amorphous SiO2 with 4.1 OH per nm², band of the O-H stretch of hydrogen-bonded OH bonded to Hf (one mode per cell) at the reacting site before the step O-H* + O-Hf(OH)3* → (O)2Hf(OH)2* + H2O (earlier: HfCl4 binds at O-H and loses Cl as HCl, then H2O replaces the grafted group's Cl with OH, releasing HCl (three times)), 1.5 nm² cell by r2SCAN+rVV10 (remark: such values missed their lab check in r2SCAN+rVV10; one small patch, and a learned potential made the glass; rough for a hydrogen-bonded group) => anharmonic wavenumber estimated from a Morse potential 3582 cm^-1